Computed values

Within r²SCAN on HSE06 geometries, an O vacancy (V(O)) in MgO (magnesium oxide) (Fm-3m, No. 225) (charge +1, spin 1/2, about Oh symmetry, nucleus: Mg with 5 O at 2.01 to 2.09 Å, with the most spin, mean of 6 alike) (remark: the isotropic part lacks core polarization) is found to have a ²⁵Mg isotropic hyperfine coupling constant of -9.69 MHz and an axial component b of the ²⁵Mg hyperfine tensor (A∥ = A_iso + 2b) of -1.40 MHz. padmaite (BiPdSe) (after r2SCAN structural relaxation) was studied in r²SCAN + SOC, where its vF (Fermi-surface average) equals 4.11 ×10⁵ m/s. divacancy formed by removing one Mo atom and an adjacent Te atom from a freestanding 2H-MoTe2 monolayer was studied in dielectric-dependent range-separated hybrid r²SCAN (remark: such values missed their lab check), where its (0/+1) donor level above the valence band equals 0.30 eV, its (0/+1) donor level below the conduction band equals 1.61 eV, its ε(+1/0) vs. vacuum equals -5.10 eV, its (-1/0) acceptor level above the valence band equals 1.00 eV, its (-1/0) acceptor level below the conduction band equals 0.91 eV and its ε(0/-1) vs. vacuum equals -4.40 eV. Within optB88-vdW//r²SCAN+rVV10, the reaction O-H* + MoO2(acac)2 → O-MoO2(acac)* + Hacac (MoO2(acac)2 = bis(acetylacetonato)dioxomolybdenum) on β-Si3N4(0001) with 6.0 OH and 6.0 NH per nm² (1.50 nm² cell) (remark: r2SCAN+rVV10 missed its lab check on barriers; the slab has a lower form) is found to have a transition-state energy relative to the adsorbed state of 0.65 eV and a transition-state energy relative to the separated reactants of -0.90 eV. a Ge vacancy near the interface of SiO2 on relaxed Si0.75Ge0.25(001) (7.9 Å into the Si0.75Ge0.25 from interface 1, at a site bonded to 1 Ge + 3 Si, Fermi level at the VBM of Si0.75Ge0.25, against Ge) was studied in HSE06 (remark: one site in one model; not checked against measurements), where its ΔEf, charge state +2 equals 4.22 eV, its ΔEf, charge state +1 equals 3.89 eV, its ΔEf, charge state 0 equals 3.97 eV, its ΔEf, charge state -1 equals 4.35 eV and its ΔEf, charge state -3 equals 6.54 eV. The reaction O-H* + Mo(MeCp)(CO)2(NO) → O-Mo(CO)2(NO)* + MeCpH (Mo(MeCp)(CO)2(NO) = dicarbonyl(methylcyclopentadienyl)(nitrosyl)molybdenum) at a full inhibitor layer of acetic acid (bound by AcOH + OH* → C2H3O2* + H2O; 5.4 per nm²) on amorphous Al2O3 surface with an OH density of 7.2 nm⁻² (lateral cell area 1.11 nm², under 10 Pa of gas) was studied in transition-state theory on r²SCAN+rVV10 (remark: not checked against measurements; one patch of a glass that a learned potential made; the reference layer relaxed to a lower form; the slab has a lower form; with estimated vibrations), where its log10(r_net / s⁻¹) per site at 150 °C, competing reactions neglected equals -29.3, its log10(r_net / s⁻¹) per site at 250 °C, competing reactions neglected equals -24.2 and its log10(r_net / s⁻¹) per site at 350 °C, competing reactions neglected equals -20.6. Within rev-vdW-DF2, NH3(ads) on CH2CHCH2-precovered Mo(110) with a CH2CHCH2 areal density of 2.7 × 10^14 cm⁻² (in-plane cell area 1.12 nm²) is found to have a shortest adsorbate-to-substrate N–Mo bond distance of 2.31 Å and a largest N-H bond length inside the adsorbate of 1.03 Å. The reaction Fe(acac)2* → Fe vacancy + Fe(acac)2(g) at a top Fe atom (originally bonded to 5 Cl) on FeCl2 (10-14) (surface area of 1.50 nm² per cell) was studied in rev-vdW-DF2//r²SCAN+rVV10 (remark: not checked against measurements; includes a rearrangement of the surface; its electronic state is in doubt; the vacancy's form may be peculiar to r2SCAN+rVV10), where its E_des of the etch product equals 0.76 eV. the Al atom adsorbed on La-terminated C15-Al2La(331) (bulk-truncated surface, most stable termination) was studied in PBEsol + transition-state theory with r²SCAN vibrations (remark: the same calculation in r2SCAN missed its lab check on pure metals' adatoms; a lower path may exist; this ideal face wouldn't be stable in equilibrium), where its base-10 logarithm of the defect diffusion coefficient (cm²/s) across [-110] at 300 °C equals -18.1. polar orthorhombic HfO2 (space group 29) with cation-site Eu at 6.25% and compensating O vacancies on 1.56% of the O sublattice (zero external stress, random alloy modelled by one Hf30Eu2O63 SQS) was studied in r²SCAN+rVV10, where its mean Born dynamical charge of Eu equals 4.06 e, its mean Born dynamical charge of Hf equals 5.17 e and its mean Born dynamical charge of O equals -2.59 e. *CH3C(CH)CH2 → *CH3C(CH)CH + *H on the Al/Ni-terminated NiAl(110) facet was studied in r²SCAN+rVV10//rev-vdW-DF2 (remark: not checked against measurements), where its reaction energy at infinite separation of the adsorbed species equals -0.08 eV. a near-interface Si dangling bond with two C and one N back-bonds at nitrided SiO2 on 4H-SiC(11-20) (0.6 Å into the 4H-SiC from interface 1, total charge -1, reaction: Si-H + H in a bond of the channel → bare Si + H2) was studied in HISS (remark: one path at one site in one model; the same calculation in HSE06 missed its lab check), where its energy of the initial state relative to the neutral dangling bond alone, H2 in the gas and an electron at the conduction edge of 4H-SiC equals 1.05 eV and its energy of the final state relative to the neutral dangling bond alone, H2 in the gas and an electron at the conduction edge of 4H-SiC equals -0.26 eV. A Ga atom (bonded to 4 O; 3.08 Å from the defect) at an O vacancy (charge 0; the missing O was bonded to 1 In and 2 Ga; nearest metals Ga at 1.6 Å, In at 2.2 Å, Ga at 3.1 Å, Ga at 3.7 Å and In at 3.8 Å) in amorphous indium gallium oxide with an atomic In:Ga ratio of 1:1 was studied in HSE06 on r²SCAN geometries (remark: such values missed their lab check; a learned potential made the glass), where its C_Q (e²qQ/h) of ⁷¹Ga equals 28.4 MHz. Within ωB97M-V/SMD//B3LYP-D4, the aqueous cleavage of the Si-Si bond of SiH2-SiH2 in the ring SiH2(SiH2)3 (a cluster model of amorphous silicon) by HF (3 extra explicit H2O, [etchant] = 1 M, associative pathway) (remark: this method missed its lab check) is found to have a ΔGRC relative to isolated reactants (T = 25 °C) of 29.3 kJ/mol, a ΔG(separated reactants → TS1) for Si-F formation with 2 H transfers at 25 °C of 72.0 kJ/mol, a free energy of intermediate 1 (adduct) at 25 °C with respect to the separated reactants of 68.3 kJ/mol, a G_rel of the second TS (Si–Si bond rupture, 25 °C, zero at the isolated reactants) of 73.5 kJ/mol, a Gibbs free energy of the second intermediate (bond cleaved, new group on the central atom) relative to the separated reactants at 25 °C of 57.3 kJ/mol and a G_rel of the 3rd TS (2 H transfers, T = 25 °C, separated reactants as reference) of 59.6 kJ/mol. the gas-phase dissociative ionization e⁻ + MnMe(CO) → MnMe⁺ + CO + 2 e⁻ was studied in ωB97M-V//ωB97X-D3(BJ) (remark: not checked against measurements; a structure keeps a stray imaginary mode), where its minimum energy thermochemically required for the reaction at 0 K equals 7.33 eV. the second transition state in the aqueous oxidation of the Si-C bond of SiF3-CH3 (a cluster model of a low-k organosilicate) by peracetic acid (3 further explicit waters, etchant at 1 mol/L, multistep oxidation; at this point: C-O forms, Si-C breaks and O-O breaks) was studied in B3LYP-D4/C-PCM, where its Si–C_LG distance (LG: leaving group) equals 2.018 Å and its imag. freq. (abs. value) equals 599 cm^-1. Os incorporated on the Hf sublattice (Os(Hf)) in monoclinic hafnium oxide (net magnetization 2 μB (q = +2), 3 μB (q = +1)) was studied in HISS (remark: a lower electronic state was found; the carrier changes its orbital on the way; the host also self-traps holes; from an extrapolated curve; such barriers missed their lab check, and real ones can be far lower), where its hole capture barrier Eb (classical, CCD, initial charge state q = +1) equals 0.00 eV. Sb incorporated on the Y sublattice (Sb(Y)) in YAl3N4 (Cm, No. 8) (atomically ordered alloy) was studied in HSE06 (remark: a charge may not be stable; the host's gap may be too narrow), where its (+1/+2) double donor level above the valence band equals 2.63 eV, its (+1/+2) double donor level below the conduction band equals 1.11 eV, its (0/+1) donor level above the valence band equals 2.74 eV and its (0/+1) donor level below the conduction band equals 1.00 eV. Within r²SCAN-D4//ωB97X-D3(BJ), the gas-phase ion-pair formation e⁻ + ZnMeI → ZnI⁻ + CH3⁺ + e⁻ (remark: not checked against measurements) is found to have a minimum energy thermochemically required for the reaction at 0 K of 10.80 eV. Within r²SCAN+rVV10, wurtzite ZnO with Ga replacing Zn at the 180° domain wall on (11-20) (armchair-type IDB, defect with net charge +1e, defect coverage of one per 116 Å², planar wall displacement) (remark: not checked against measurements) is found to have a barrier to domain-wall motion in the defect-free reference, same wall area of 0.975 eV. Within RPBE//rev-vdW-DF2, N/Ti-terminated TiN(100) with an adlayer of F atoms (in-plane cell area 1.07 nm²) (remark: not checked against measurements) is found to have an E_f per adsorbate at 0.9 nm⁻² (average, referenced to F2(g)) of -4.16 eV, an E_f per adsorbate at 3.7 nm⁻² (average, referenced to F2(g)) of -4.06 eV, an E_f per adsorbate at 5.6 nm⁻² (average, referenced to F2(g)) of -3.97 eV, an E_f per adsorbate at 7.5 nm⁻² (average, referenced to F2(g)) of -3.87 eV, an E_f per adsorbate at 9.3 nm⁻² (average, referenced to F2(g)) of -3.79 eV and an E_f per adsorbate at 11.2 nm⁻² (average, referenced to F2(g)) of -3.75 eV. An In–F defect pair (In(Si)–F(i)) in silicon-I (charge 0, C1 but nearly Cs symmetry, atom: the defect's F, with 1 Si and 1 In as neighbours) was studied in r²SCAN, where its ωE (stiffest axis, all other atoms clamped) equals 649 cm^-1, its Einstein wavenumber along the intermediate principal axis (all other atoms fixed) equals 176 cm^-1 and its single-atom vibrational frequency in the softest direction with all other atoms frozen equals 111 cm^-1. An O atom (bonded to 1 In and 2 Ga at 1.84 to 2.15 Å) in amorphous InGaZnO4 of low density (5.53 g/cm³) (defect-free, quenched sample 4) was studied in r²SCAN (remark: such values missed their lab check; a learned potential made the glass), where its nuclear quadrupole coupling constant C_Q of ¹⁷O equals 5.25 MHz and its asymmetry parameter η of the electric field gradient tensor equals 0.48. Within HSE06+rVV10 on r²SCAN+rVV10 geometries, 1T-TiS2 monolayer, free-standing, with one top-side S point vacancy and one Ga atom (remark: the same calculation in r2SCAN+rVV10 missed its lab check) is found to have an E_bind at the most favourable binding site, free-atom reference, positive when bound of 3.05 eV, an ETS − E_free atom for penetration through the sheet of -0.59 eV, a most favourable site energy, adatom on the perfect sheet taken as zero of -0.25 eV and an energy relative to an adatom on the pristine sheet at the transition state for passing through of 2.21 eV. one added water molecule (whole or as two hydroxyls) in amorphous In-Ga-Zn oxide (In:Ga:Zn = 1:1:4) (at a site beside a void where it rests at charge 0 as two hydroxyls, with O bonded to Zn at 2.11 Å, In at 2.26 Å, and O bonded to Zn at 1.97 Å, Zn at 2.08 Å, Zn at 2.18 Å) was studied in r²SCAN (remark: a learned potential made the glass; not checked against measurements, and a related check on crystals missed; one site in one model; includes a lasting rearrangement of the glass), where its dissociation energy ΔE_diss (intact molecule → two hydroxyls) equals -0.49 eV. Within r²SCAN on r²SCAN+rVV10 geometries, a free-standing ZrO2 slab (parent phase: polar orthorhombic Pca21, orientation: (011), cation layers: 8) (polar axis along c, 3 NH3 adsorbed on each surface per 38 Å² cell) (remark: not checked against measurements) is found to have an E_rel of the parent crystal (reference: bulk monoclinic P21/c) of 50.0 meV per cation. An oxygen–silicon divacancy (V(O)–V(Si)) in zircon-type ZrSiO4 (charge -2, atom: Zr with 7 O at 1.97 to 2.31 Å, 2.4 Å from the defect) was studied in HSE06 ΔSCF on r²SCAN geometries (remark: such values missed their lab check, which had only other elements), where its ΔBE(Zr 3d) vs. defect-free bulk equals -0.96 eV. Within dielectric-dependent range-separated hybrid r²SCAN, bromine atom replacing sulfur in a free-standing 2H-WS2 monolayer (remark: such values missed their lab check) is found to have a (0/+1) donor level above the valence band of 1.75 eV, a (0/+1) donor level below the conduction band of 1.17 eV, an ε(+1/0) vs. vacuum of -4.68 eV, a (-1/0) acceptor level above the valence band of 2.67 eV, a (-1/0) acceptor level below the conduction band of 0.26 eV and an ε(0/-1) vs. vacuum of -3.77 eV. Within ωB97M-V//ωB97X-D3(BJ), the gas-phase dissociative ionization e⁻ + Si(NMe2)(OMe)2 → Si(NMe2)(OMe)⁺ + OCH3 + 2 e⁻ (remark: not checked against measurements) is found to have a minimum energy thermochemically required for the reaction at 0 K of 10.69 eV. Within DD-PBE0 on r²SCAN geometries, an extra Cu atom in silicon-rich hydrogenated amorphous silicon nitride (SiN:H) with 13% H (charge -1, Fermi level at mid-gap, mean over cells' lowest sites) (remark: not checked against measurements; the glass is a bond-switching model; the guest binds to a flaw of the glass in some cells) is found to have a solution energy with a gas-phase Cu atom as reference of -1.17 eV. Within r²SCAN ΔSCF on HSE06 geometries, an O atom (bonded to 4 Hf at 2.11 to 2.59 Å; 4.5 Å from the defect's centre; 3.4 Å into the amorphous HfO2 from the interface) at an O vacancy (charge +1; spin moment 1 μB; 4.1 Å into the amorphous HfO2 from the interface) in a stack of amorphous HfO2 on amorphous Al2O3 (remark: atoms' shifts narrowly missed their lab check; one small model of the interface; the mean of any spin-split line; includes a wider rearrangement of the stack) is found to have an O 1s binding energy shift relative to the average inside the defect-free amorphous HfO2 of -0.10 eV. Within ωB97M-V/SMD//B3LYP-D4 with 12 explicit outer waters and a learned potential's vibrations, the aqueous conversion of [Hf(SO4)(OH)2(H2O)3] (octahedral, singlet, ligand bound by 1 sulfuryl O) to [Hf(SO4)(OH)2(H2O)4] (square antiprismatic, singlet, ligand bound by 2 sulfuryl O) (balanced by liquid water; ligand, in any protonation state: sulfate) (remark: not checked against measurements; unsure by about 10 kJ/mol) is found to have a standard Gibbs energy difference (products − reactants) at 25 °C of 13.0 kJ/mol.